First-principles data

HSE06 gives the Mn_Si defect in 4H-silicon carbide (lowest-energy structure taken separately for each charge) (remark: a doubtful electronic state; its two charges lie on unlike sites or axes; it may have changed its form; not checked against measurements) a thermodynamic transition level ε(0/-1) relative to the valence band maximum, uniaxial stress along [100] giving -1% strain of 1.583 eV.